Crystal, System, Method, Remark, Result
gas-phase dissociative ionization e⁻ + GeMe2Br2 → GeMeBr2⁺ + CH3 + 2 e⁻, -, r2SCAN-D4//ωB97X-D3(BJ), not checked against measurements, thermochemical threshold at 0 K 10.55 eV
the gas-phase reaction Mo(CO)5 + Si(OH)(OSiH3)3 → MoH(OSi(OSiH3)3)(CO)5, second reactant: a molecular model of a lone silanol; surface modeled: silica, PW6B95-D3(BJ)//ωB97X-D3(BJ), not checked against measurements, activation enthalpy at 298 K relative to the separated reactants on the singlet surface 68.5 kJ mol⁻¹
amorphous In-Ga-Zn oxide (In:Ga:Zn = 2:1:2), "O atom (bonded to 1 In, 1 Ga and 1 Zn; 2.64 Å from the defect) at an O vacancy holding one H (charge -1; as H on metal; the missing O was bonded to 2 Ga and 1 Zn; nearest metals Zn at 1.7 Å, Ga at 1.8 Å, Ga at 2.6 Å, Zn at 2.9 Å and In at 3.2 Å)", HSE06 on r2SCAN geometries, "such values missed their lab check; a learned potential made the glass; it may ionize in a larger cell; metals trap two of the electrons, and in HSE06 such forms are almost never as stable as charge +1; includes a lasting rearrangement of the glass", ¹⁷O quadrupolar coupling constant C_Q 5.11 MHz
"amorphous mixed oxide of indium, gallium and zinc in the atomic proportions 5:1:6", "O atom (neighbours Zn at 2.01 Å (which has 5 O), In at 2.12 Å (6 O), In at 2.17 Å (6 O), In at 2.23 Å (5 O); 2.52 Å from the defect) at an O vacancy holding two H (charge 0; as two H on metals; the missing O was bonded to 1 In, 1 Ga and 1 Zn; nearest metals Zn at 1.9 Å, Ga at 1.9 Å, In at 2.3 Å, Zn at 3.4 Å and Zn at 3.5 Å)", LAK on r2SCAN geometries, such values missed their lab check; a learned potential made the glass, ¹⁷O quadrupolar coupling constant C_Q -1.49 MHz; asymmetry parameter η of the electric field gradient tensor 0.33
gas-phase reaction HN(CH3)2 + Si(OH)3(Si(OH)3) → SiH(OH)3 + Si(OH)3(N(CH3)2), "second reactant: a molecular model of an oxygen vacancy, which is an Si-Si bond; surface modeled: silica", ωB97X-D3(BJ), -, "TS entropy at 298 K and 1 bar relative to separated reactants (singlet pathway, step 1 of 2) -199.8 J/(mol K); ΔZPVE (TS minus isolated reactants, singlet PES, step 1 of 2) 13.0 kJ mol⁻¹"
gaseous TaEtCl3⁺, "singlet, rearranged, cation of: trichloro(ethyl)tantalum", ωB97X-D3(BJ), -, Ta-C distance (min.) 2.056 Å; Ta-Cl distance (min.) 2.210 Å
chlorine at the Σ3 (111) coherent twin boundary with a [1-10] tilt axis in fcc iridium, "substituting for Ir, 1.3 solute atoms per nm²", LAK + Landauer transport, the same calculation in r2SCAN missed its lab check on pure metals' clean boundaries; may not be converged, solute-induced increase in specific grain boundary resistance 0.105 fΩ m²; AR 0.204 fΩ m²; mean probability of electron backscattering at the interface 27.5 %; Landauer conductance per unit cross-sectional area 1.347 ×10¹⁵ S/m²
low-density a-InGaZnO4 (ρ = 5.24 g/cm³), "O atom (neighbours In at 2.07 Å (which has 4 O), In at 2.16 Å (5 O), In at 2.18 Å (6 O); 3.63 Å from the defect) at an O vacancy holding two H (charge 0; as two H on metals; the missing O was bonded to 2 Ga and 2 Zn; nearest metals Ga at 1.8 Å, Zn at 2.1 Å, Ga at 2.7 Å, Zn at 2.7 Å and Zn at 3.6 Å)", r2SCAN, not checked against measurements; a learned potential made the glass; includes a lasting rearrangement of the glass; with the core hole its sign may differ, "O 1s binding energy shift in the initial-state approximation, relative to the O mean in the pristine film -0.46 eV; O 1s binding energy shift in the initial-state approximation, relative to the same atom without the defect -0.69 eV"